Relaxed structures from a DFT study of interstitial H near the interface of nitrided SiO2 on 4H-SiC(11-20)

They can include metastable forms and reference structures, such as a clean host or a free molecule. Learned potentials proposed many of the starting structures, and made any amorphous part.

A periodic cell (C68H5N12O60Si107, charge +1), relaxed in r2SCAN:
252
Lattice="10.6618 0 0 0 10.0772 0 0.2082 1.0451 27.3764" pbc="T T T"
Si 2.632 0.168 0.599
C 2.724 2.127 0.559
Si 0.949 2.878 0.634
Si 8.015 0.394 0.732
Si 9.952 5.383 0.686
Si 6.196 7.812 0.712
C 6.302 9.685 0.703
Si 6.269 2.849 0.778
Si 4.588 5.282 0.772
Si 0.93 7.84 0.775
N 7.855 2.146 0.908
N 0.877 4.64 0.854
N 6.213 4.602 0.895
N 4.623 7.034 0.906
N 10.006 7.133 0.903
N 1.003 9.603 0.853
C 0.042 2.125 2.134
C 8.934 4.664 2.126
C 3.618 9.656 2.128
Si 0.074 0.237 2.171
Si 5.375 0.261 2.198
C 5.349 2.144 2.243
Si 3.584 2.742 2.198
Si 8.913 2.774 2.174
C 3.583 4.639 2.217
Si 1.821 5.27 2.201
Si 7.165 5.281 2.195
C 1.873 7.151 2.221
C 7.203 7.168 2.155
Si 3.644 7.75 2.206
Si 8.977 7.796 2.182
C 8.961 9.697 2.162
Si 2.72 0.217 3.708
Si 8.069 0.246 3.734
C 2.695 2.116 3.726
Si 0.92 2.75 3.72
C 0.936 4.643 3.749
Si 9.823 5.281 3.724
Si 6.298 7.796 3.73
C 0.939 9.685 3.742
C 6.286 9.689 3.729
C 8.065 2.148 3.751
Si 6.272 2.765 3.759
C 6.285 4.658 3.759
Si 4.495 5.272 3.757
C 4.517 7.173 3.766
C 9.831 7.181 3.751
Si 0.957 7.792 3.753
Si 0.061 0.238 5.279
Si 5.395 0.238 5.269
C 0.052 2.132 5.277
C 5.383 2.133 5.289
Si 3.602 2.749 5.271
Si 8.941 2.76 5.285
C 3.606 4.639 5.29
C 8.94 4.649 5.274
Si 1.829 5.271 5.281
Si 7.166 5.282 5.286
C 1.843 7.168 5.289
C 7.176 7.176 5.277
Si 3.621 7.795 5.286
Si 8.95 7.799 5.281
C 3.615 9.684 5.265
C 8.946 9.687 5.279
C 2.719 2.132 6.822
C 8.051 2.136 6.83
Si 0.944 2.756 6.813
Si 6.273 2.76 6.819
C 0.944 4.644 6.825
C 6.277 4.649 6.827
Si 4.499 5.276 6.82
Si 9.833 5.279 6.811
C 4.506 7.172 6.828
C 9.839 7.173 6.82
Si 0.953 7.795 6.816
Si 6.282 7.798 6.808
C 0.95 9.684 6.827
C 6.279 9.686 6.813
Si 2.725 10.316 6.809
Si 8.056 10.319 6.812
C 7.175 7.174 8.347
Si 8.95 7.797 8.345
Si 5.391 10.32 8.344
C 5.385 2.136 8.358
C 10.718 2.132 8.363
Si 3.609 2.758 8.359
Si 8.941 2.758 8.362
C 3.611 4.647 8.363
C 8.943 4.646 8.358
Si 1.835 5.276 8.353
Si 7.168 5.281 8.354
C 1.843 7.171 8.353
Si 3.619 7.798 8.358
C 3.614 9.687 8.36
C 8.948 9.686 8.357
Si 10.723 10.316 8.361
C 2.718 2.134 9.915
C 8.049 2.135 9.913
Si 0.94 2.754 9.898
Si 6.271 2.763 9.886
C 0.944 4.641 9.898
C 6.279 4.651 9.898
Si 4.504 5.28 9.89
Si 9.829 5.273 9.89
C 4.515 7.177 9.902
C 9.845 7.169 9.883
Si 0.961 7.791 9.881
Si 6.29 7.8 9.877
C 0.954 9.681 9.92
C 6.282 9.688 9.881
Si 2.73 10.316 9.901
Si 8.058 10.32 9.887
C 5.391 2.147 11.427
C 10.712 2.129 11.45
Si 3.603 2.765 11.449
C 8.931 4.64 11.445
C 3.627 4.656 11.435
Si 1.843 5.263 11.421
Si 7.156 5.285 11.43
C 1.859 7.17 11.411
C 7.183 7.182 11.415
Si 3.64 7.797 11.44
Si 8.968 7.798 11.404
C 8.945 9.693 11.437
Si 5.403 10.324 11.407
Si 10.72 10.312 11.449
Si 8.926 2.75 11.456
C 3.617 9.694 11.456
Si 9.852 5.281 12.945
C 9.897 7.168 12.938
C 2.678 2.143 13.043
Si 0.912 2.725 13.003
Si 6.255 2.772 12.981
C 0.94 4.625 12.982
C 6.274 4.661 13.017
Si 4.489 5.288 12.992
C 4.559 7.171 13.013
Si 1.009 7.774 12.955
Si 6.322 7.797 12.967
C 6.296 9.693 12.955
Si 2.729 10.339 13.002
Si 8.059 10.307 12.984
C 8.032 2.133 13.05
C 0.969 9.667 13.069
N 2.015 7.114 14.247
N 5.236 2.142 14.267
N 3.501 4.626 14.315
N 7.329 7.135 14.279
N 9.01 9.574 14.333
N 10.586 1.987 14.351
Si 1.896 5.371 14.411
Si 8.931 7.806 14.386
Si 10.565 10.337 14.443
Si 5.365 10.457 14.383
Si 3.654 2.873 14.472
C 9.013 4.689 14.55
Si 7.242 5.373 14.465
Si 3.604 7.819 14.476
C 3.663 9.686 14.488
Si 8.989 2.778 14.551
H 3.163 10.047 15.397
O 6.373 10.111 15.594
O 0.932 5.167 15.738
O 9.727 7.184 15.721
H 8.42 2.29 15.826
O 6.479 4.916 15.813
Si 10 5.524 15.911
O 4.194 7.307 15.9
O 3.14 2.515 15.996
H 10.693 8.68 16.107
O 0.333 9.63 16.179
O 4.168 4.669 17.123
Si 5.753 5.028 17.235
Si 6.41 9.999 17.178
Si 3.344 3.314 17.413
O 9.517 5.134 17.399
Si 4.65 7.573 17.425
O 5.151 9.096 17.623
O 7.798 9.325 17.621
O 6.416 1.388 17.803
O 5.853 6.547 17.768
Si 0.536 9.947 17.902
O 0.426 1.446 18.032
O 1.906 3.584 18.075
O 6.413 3.973 18.255
O 3.419 7.305 18.439
O 1.967 9.416 18.361
O 4.216 2.487 18.508
Si 5.825 2.546 18.735
O 10.066 9.14 18.701
Si 0.934 2.673 18.986
Si 9.848 5.03 18.982
Si 8.479 9.271 19.083
O 0.428 6.02 19.325
O 10.276 3.515 19.36
Si 2.786 8.439 19.395
O 7.848 8.005 19.843
O 8.6 5.483 19.911
O 8.233 10.59 19.982
O 4.005 9.22 20.086
O 1.745 2.128 20.262
O 6.28 2.321 20.251
O 1.806 7.848 20.531
Si 0.653 6.747 20.766
Si 8.417 6.84 20.804
Si 7.179 1.208 21.013
O 9.895 7.382 21.232
Si 4.556 9.755 21.508
O 6.133 10.144 21.508
Si 2.314 1.812 21.739
O 3.709 1.018 21.773
O 1.021 5.663 21.907
O 7.459 6.595 22.063
O 8.042 1.956 22.153
O 1.159 0.937 22.467
O 2.626 3.142 22.611
O 4.28 8.585 22.581
O 9.668 4.095 22.652
O 6.986 4.2 22.975
Si 8.315 3.268 23.075
Si 10.831 5.124 23.184
Si 6.825 5.777 23.329
O 5.29 6.293 23.576
Si 4.936 7.87 23.874
O 10.169 6.344 23.976
O 6.393 8.517 24.062
Si 1.022 10.814 24.071
Si 2.318 3.368 24.191
O 1.2 4.516 24.256
O 10.135 10.703 24.442
O 1.918 9.562 24.518
O 8.594 2.78 24.598
O 7.683 5.971 24.695
O 1.658 2.031 24.81
O 8.889 8.249 25.044
O 7.562 10.515 25.015
O 3.607 3.728 25.078
Si 9.095 6.65 25.127
Si 8.9 1.317 25.208
O 4.013 8.207 25.168
Si 7.434 8.926 25.202
Si 2.848 9.162 25.78
Si 4.046 3.985 26.612
O 9.54 6.115 26.585
O 6.913 8.39 26.627
O 3.389 10.485 26.615
O 9.177 1.295 26.792
O 5.599 3.468 26.826
H 0.41 3.611 26.778
O 4.114 5.613 26.839
O 1.878 8.362 26.798
H 5.973 11.078 27.188

A periodic cell (C68H5N12O60Si107, charge -1), relaxed in r2SCAN:
252
Lattice="10.6618 0 0 0 10.0772 0 0.2082 1.0451 27.3764" pbc="T T T"
Si 2.631 0.163 0.591
C 2.724 2.129 0.551
Si 0.95 2.883 0.623
Si 8.02 0.401 0.722
Si 9.952 5.382 0.694
Si 6.216 7.815 0.716
C 6.306 9.69 0.685
Si 6.272 2.858 0.771
N 0.88 4.645 0.847
Si 4.594 5.292 0.772
Si 0.925 7.839 0.783
N 0.999 9.603 0.838
N 7.856 2.153 0.89
N 6.218 4.611 0.888
N 4.637 7.044 0.898
N 10.001 7.135 0.898
C 0.038 2.133 2.114
C 8.933 4.671 2.124
C 3.617 9.666 2.115
Si 0.07 0.244 2.156
Si 5.374 0.27 2.183
C 5.347 2.153 2.228
Si 3.582 2.751 2.189
Si 8.91 2.782 2.163
C 3.584 4.649 2.208
Si 1.822 5.279 2.196
Si 7.165 5.291 2.193
C 1.876 7.16 2.218
C 7.206 7.177 2.16
Si 3.648 7.761 2.197
Si 8.976 7.804 2.18
C 8.958 9.705 2.151
Si 2.715 0.23 3.695
Si 8.062 0.258 3.721
C 2.689 2.129 3.707
C 8.057 2.16 3.73
Si 0.914 2.763 3.704
Si 6.266 2.777 3.748
C 0.932 4.655 3.732
C 6.281 4.67 3.746
Si 9.82 5.293 3.72
C 9.831 7.194 3.739
Si 0.956 7.805 3.746
Si 6.295 7.81 3.728
C 0.935 9.698 3.718
C 6.28 9.702 3.71
Si 4.492 5.285 3.751
C 4.515 7.186 3.752
C 0.041 2.148 5.247
C 3.608 9.7 5.24
Si 0.053 0.255 5.257
Si 5.386 0.254 5.254
C 5.373 2.149 5.267
Si 3.592 2.766 5.257
Si 8.931 2.776 5.27
C 3.599 4.655 5.271
C 8.933 4.665 5.257
Si 1.822 5.288 5.269
Si 7.159 5.298 5.278
C 1.839 7.184 5.269
C 7.171 7.192 5.262
Si 3.615 7.811 5.275
Si 8.945 7.816 5.272
C 8.938 9.703 5.255
Si 8.045 0.262 6.794
C 2.706 2.151 6.792
C 8.037 2.156 6.799
Si 0.93 2.776 6.79
Si 6.261 2.78 6.805
C 0.933 4.664 6.797
C 6.266 4.668 6.807
Si 4.489 5.296 6.809
Si 9.823 5.299 6.801
C 4.499 7.191 6.805
C 9.83 7.193 6.798
Si 0.944 7.816 6.799
Si 6.273 7.819 6.798
C 0.939 9.704 6.785
C 6.268 9.706 6.787
Si 2.713 10.335 6.789
C 5.368 2.16 8.328
C 10.7 2.156 8.316
Si 3.593 2.781 8.34
Si 8.925 2.781 8.341
C 3.596 4.67 8.335
C 8.928 4.67 8.331
Si 1.821 5.301 8.335
Si 7.155 5.305 8.344
C 1.833 7.194 8.319
C 7.163 7.198 8.324
Si 3.606 7.821 8.341
Si 8.938 7.822 8.332
C 3.602 9.71 8.322
C 8.933 9.71 8.32
Si 5.377 10.343 8.327
Si 10.71 10.339 8.326
C 0.935 9.711 9.848
C 6.268 9.716 9.849
C 2.698 2.161 9.873
C 8.028 2.163 9.871
Si 0.918 2.781 9.864
Si 6.254 2.789 9.868
C 0.926 4.67 9.858
C 6.261 4.678 9.874
Si 4.487 5.308 9.874
Si 9.811 5.302 9.876
C 4.501 7.203 9.872
C 9.828 7.197 9.854
Si 0.945 7.825 9.853
Si 6.276 7.828 9.863
Si 2.708 10.34 9.871
Si 8.044 10.346 9.864
C 5.366 2.178 11.392
C 10.69 2.161 11.379
Si 3.577 2.793 11.422
Si 8.907 2.773 11.43
C 3.604 4.686 11.401
C 8.907 4.67 11.412
Si 1.819 5.304 11.392
Si 7.136 5.316 11.421
C 1.841 7.202 11.363
C 7.162 7.213 11.387
Si 3.617 7.83 11.417
Si 8.951 7.836 11.392
C 3.606 9.725 11.405
C 8.926 9.725 11.384
Si 10.711 10.338 11.408
Si 5.383 10.353 11.388
C 0.915 4.67 12.925
Si 9.824 5.323 12.925
C 9.872 7.206 12.909
Si 0.977 7.841 12.911
C 0.939 9.715 12.925
C 6.272 9.728 12.926
Si 2.679 10.366 12.946
C 2.651 2.178 12.984
C 7.998 2.159 12.995
Si 0.867 2.766 12.955
Si 6.237 2.796 12.956
C 6.244 4.69 12.999
Si 4.461 5.321 12.972
C 4.533 7.205 12.986
Si 6.3 7.834 12.95
Si 8.06 10.328 12.968
N 10.56 2.097 14.235
N 5.214 2.164 14.238
N 1.991 7.142 14.178
N 7.302 7.174 14.242
N 3.468 4.651 14.279
N 8.971 9.611 14.269
Si 3.62 2.891 14.423
Si 1.857 5.41 14.365
Si 3.553 7.865 14.447
Si 8.917 7.878 14.385
C 3.624 9.726 14.437
Si 5.337 10.473 14.369
Si 8.995 2.805 14.483
C 8.968 4.716 14.512
Si 7.213 5.422 14.456
Si 10.656 10.351 14.554
H 3.088 10.066 15.334
O 6.321 10.097 15.602
O 0.895 5.199 15.685
O 9.621 7.166 15.694
H 8.417 2.302 15.751
O 6.418 5.005 15.813
O 3.111 2.513 15.938
Si 9.958 5.563 15.865
O 4.149 7.363 15.877
H 0.823 9.56 16.124
O 1.297 9.134 16.98
O 4.078 4.658 17.107
Si 5.652 5.068 17.221
Si 6.406 9.989 17.189
Si 3.277 3.278 17.368
O 9.507 5.142 17.363
Si 4.529 7.647 17.418
O 5.107 9.141 17.653
O 7.766 9.288 17.696
O 6.43 1.399 17.786
O 5.687 6.571 17.807
O 1.829 3.492 18.026
O 6.326 4 18.237
O 0.454 1.259 18.295
Si 0.77 9.749 18.342
O 3.247 7.429 18.379
O 4.178 2.454 18.454
Si 5.784 2.546 18.693
Si 9.832 4.993 18.929
O 10.078 9.041 18.922
Si 0.88 2.624 19.009
Si 8.504 9.253 19.137
O 10.185 3.458 19.288
O 0.461 5.898 19.343
O 1.959 9.556 19.438
Si 2.886 8.267 19.705
O 8.597 5.484 19.87
O 7.878 8.028 19.988
O 8.206 10.608 19.985
O 6.223 2.304 20.225
O 4.314 8.723 20.305
O 1.694 2.369 20.38
Si 0.722 6.503 20.821
Si 8.478 6.798 20.827
O 2.058 7.384 20.782
Si 7.149 1.217 20.991
O 9.99 7.21 21.3
O 3.689 0.895 21.45
Si 4.632 9.677 21.555
O 6.17 10.157 21.605
Si 2.367 1.768 21.69
O 0.998 5.354 21.925
O 7.514 6.518 22.091
O 7.975 1.952 22.168
O 1.253 0.883 22.487
O 2.833 2.978 22.68
O 9.541 4.058 22.677
O 4.267 8.764 22.834
Si 8.211 3.233 23.111
O 6.88 4.162 23.051
Si 10.79 4.95 23.212
Si 6.818 5.759 23.345
O 5.291 6.313 23.586
O 10.248 6.213 24.041
Si 4.964 7.876 23.971
O 6.452 8.452 24.129
Si 1.102 10.74 24.079
Si 2.383 3.241 24.203
O 1.125 4.235 24.247
O 1.924 9.44 24.541
O 10.204 10.734 24.451
O 8.54 2.747 24.628
O 7.704 5.933 24.704
O 1.826 1.88 24.866
O 8.965 8.186 25.031
O 7.639 10.455 25.02
O 3.612 3.761 25.091
Si 9.132 6.58 25.128
Si 8.944 1.301 25.212
Si 7.521 8.873 25.228
O 4.065 8.145 25.298
Si 2.865 9.108 25.817
Si 4.049 3.996 26.62
O 9.531 6.077 26.61
O 3.397 10.447 26.632
O 7.012 8.368 26.669
O 9.206 1.294 26.799
O 5.603 3.477 26.819
H 0.422 3.617 26.762
O 4.119 5.623 26.842
O 1.878 8.325 26.827
H 5.977 11.073 27.167

A periodic cell (C68H5N12O60Si107, charge +1), relaxed in r2SCAN:
252
Lattice="10.6618 0 0 0 10.0772 0 0.2082 1.0451 27.3764" pbc="T T T"
Si 2.629 0.168 0.583
C 2.72 2.129 0.551
Si 0.943 2.88 0.625
Si 8.013 0.404 0.714
Si 9.942 5.387 0.696
Si 6.186 7.822 0.703
C 6.298 9.695 0.695
Si 6.268 2.856 0.774
N 0.867 4.643 0.849
Si 4.583 5.286 0.763
Si 0.93 7.841 0.763
N 1 9.604 0.843
N 7.852 2.154 0.906
N 6.208 4.608 0.892
N 4.616 7.037 0.902
N 10.006 7.138 0.901
C 0.038 2.128 2.127
C 8.928 4.668 2.135
C 7.198 7.174 2.144
C 3.613 9.659 2.119
C 8.957 9.703 2.149
Si 0.07 0.239 2.159
Si 5.37 0.267 2.188
C 5.343 2.149 2.238
Si 3.578 2.745 2.188
Si 8.909 2.778 2.169
C 3.577 4.641 2.209
Si 1.815 5.274 2.192
Si 7.159 5.288 2.188
C 1.868 7.154 2.216
Si 3.639 7.753 2.198
Si 8.972 7.803 2.172
Si 2.714 0.219 3.696
Si 8.063 0.249 3.721
C 2.689 2.118 3.718
C 8.058 2.151 3.745
Si 0.914 2.752 3.71
C 0.929 4.645 3.742
Si 4.488 5.275 3.747
Si 9.817 5.285 3.721
C 9.824 7.185 3.744
Si 0.951 7.795 3.743
Si 6.292 7.8 3.72
C 0.933 9.687 3.732
C 6.28 9.692 3.72
Si 6.266 2.769 3.752
C 6.278 4.662 3.752
C 4.511 7.176 3.759
Si 0.055 0.239 5.268
Si 5.388 0.239 5.258
C 0.045 2.133 5.268
C 5.375 2.134 5.28
Si 3.594 2.751 5.261
Si 8.935 2.761 5.277
C 3.598 4.64 5.28
C 8.932 4.65 5.272
Si 1.822 5.274 5.271
Si 7.158 5.285 5.276
C 1.836 7.17 5.28
C 7.169 7.178 5.267
Si 3.615 7.797 5.277
Si 8.943 7.802 5.273
C 3.608 9.686 5.256
C 8.94 9.689 5.269
C 2.711 2.132 6.811
C 8.041 2.136 6.819
Si 0.935 2.756 6.803
Si 6.265 2.762 6.81
C 0.936 4.644 6.815
C 6.268 4.649 6.816
Si 4.49 5.277 6.809
Si 9.829 5.283 6.801
C 4.498 7.173 6.82
C 9.831 7.174 6.812
Si 0.946 7.798 6.807
Si 6.274 7.8 6.798
C 0.942 9.685 6.817
C 6.271 9.687 6.803
Si 2.717 10.316 6.799
Si 8.048 10.319 6.802
C 5.374 2.136 8.345
C 10.708 2.131 8.348
Si 3.598 2.758 8.35
C 3.6 4.646 8.349
C 8.93 4.643 8.349
Si 1.827 5.278 8.34
Si 7.157 5.284 8.341
C 1.835 7.172 8.344
C 7.166 7.175 8.337
Si 3.61 7.799 8.349
Si 8.941 7.798 8.337
C 3.604 9.688 8.349
C 8.939 9.685 8.347
Si 5.381 10.318 8.333
Si 8.934 2.755 8.351
Si 10.716 10.315 8.354
C 2.705 2.132 9.902
C 8.035 2.131 9.894
Si 0.927 2.749 9.886
Si 6.258 2.761 9.875
C 0.934 4.639 9.882
C 6.265 4.65 9.879
Si 4.491 5.282 9.876
Si 9.832 5.283 9.869
C 4.505 7.177 9.894
C 9.836 7.17 9.874
Si 0.954 7.795 9.873
Si 6.279 7.8 9.866
C 0.943 9.682 9.911
C 6.273 9.687 9.869
Si 2.719 10.314 9.893
Si 8.049 10.313 9.88
C 5.372 2.143 11.407
C 10.699 2.124 11.43
Si 8.918 2.734 11.44
Si 3.582 2.76 11.442
C 8.902 4.626 11.413
C 3.613 4.652 11.414
Si 1.831 5.266 11.405
Si 7.134 5.29 11.412
C 1.846 7.17 11.4
C 7.17 7.182 11.403
Si 3.626 7.8 11.434
Si 8.957 7.796 11.402
C 3.606 9.694 11.445
C 8.938 9.687 11.425
Si 5.392 10.319 11.398
Si 10.718 10.302 11.459
Si 9.875 5.3 12.918
C 9.883 7.168 12.937
C 6.285 9.691 12.943
C 2.662 2.141 13.032
C 7.996 2.111 13.004
Si 0.888 2.71 12.996
Si 6.227 2.765 12.963
C 0.934 4.617 12.96
C 6.239 4.654 12.976
Si 4.456 5.296 12.975
C 4.542 7.173 13.01
Si 0.998 7.789 12.951
Si 6.307 7.8 12.958
Si 2.708 10.333 12.996
Si 8.066 10.27 12.994
C 0.951 9.671 13.063
N 5.22 2.142 14.249
C 8.815 4.53 14.225
N 2.001 7.11 14.229
N 10.567 1.98 14.308
N 3.49 4.625 14.291
N 7.313 7.139 14.262
N 9.009 9.567 14.329
Si 1.887 5.37 14.388
Si 7.172 5.4 14.443
Si 8.932 7.803 14.415
Si 5.351 10.454 14.376
Si 8.992 2.7 14.526
Si 3.637 2.871 14.467
Si 3.582 7.826 14.483
C 3.65 9.69 14.479
Si 10.607 10.302 14.557
H 3.14 10.048 15.384
O 6.37 10.121 15.575
O 0.934 5.151 15.7
O 9.644 7.123 15.707
H 8.395 2.295 15.814
O 6.465 4.93 15.802
O 4.14 7.319 15.92
O 3.14 2.533 15.993
O 0.455 9.875 16.071
Si 10.694 6.219 16.575
O 4.155 4.691 17.114
Si 5.736 5.063 17.23
Si 6.399 10.023 17.165
H 0.937 7.128 17.265
Si 3.338 3.328 17.418
Si 4.625 7.612 17.439
O 9.763 5.322 17.562
O 5.12 9.14 17.594
O 7.76 9.321 17.612
O 5.838 6.585 17.745
Si 0.552 9.975 17.715
O 6.426 1.429 17.754
O 0.408 1.454 18.086
O 1.903 3.59 18.086
O 6.417 4.014 18.239
O 1.973 9.453 18.283
O 4.235 2.512 18.499
O 3.439 7.361 18.503
O 10.086 9.152 18.552
Si 5.845 2.576 18.709
Si 0.949 2.653 19.01
Si 8.539 9.288 19.026
Si 9.961 5.046 19.15
O 10.306 3.499 19.444
Si 2.775 8.552 19.379
O 0.576 5.952 19.571
O 7.951 8.022 19.829
O 8.279 10.604 19.94
O 8.687 5.505 20.034
O 3.985 9.375 20.059
O 6.327 2.346 20.212
O 1.818 2.139 20.265
O 1.83 7.982 20.565
Si 0.749 6.841 20.911
Si 8.494 6.905 20.854
Si 7.236 1.237 20.97
O 9.959 7.453 21.312
Si 4.583 9.826 21.492
O 6.17 10.193 21.483
Si 2.341 1.84 21.754
O 3.758 1.083 21.858
O 8.107 2.011 22.097
O 1.149 5.837 22.113
O 7.505 6.695 22.098
O 1.181 0.948 22.462
O 4.309 8.617 22.528
O 2.581 3.187 22.627
O 9.753 4.151 22.662
O 7.058 4.26 22.924
Si 8.381 3.316 23.03
Si 0.222 5.181 23.273
Si 6.849 5.823 23.312
O 5.303 6.321 23.534
Si 4.938 7.896 23.829
O 6.387 8.554 24.049
O 10.166 6.364 24.064
Si 1.02 10.819 24.059
Si 2.312 3.371 24.216
O 1.207 4.524 24.361
O 10.129 10.715 24.422
O 1.894 9.555 24.516
O 8.616 2.807 24.558
O 7.652 6.001 24.716
O 1.661 2.022 24.819
O 7.554 10.549 25.007
O 3.627 3.707 25.076
O 4.005 8.216 25.126
O 8.873 8.275 25.074
Si 8.9 1.345 25.181
Si 9.057 6.674 25.168
Si 7.419 8.96 25.193
Si 2.844 9.159 25.76
Si 4.051 3.984 26.606
O 9.48 6.119 26.626
O 6.881 8.413 26.611
O 3.386 10.481 26.604
O 9.172 1.324 26.771
O 5.602 3.469 26.826
H 0.398 3.609 26.776
O 4.113 5.614 26.832
O 1.887 8.357 26.795
H 5.967 11.085 27.18
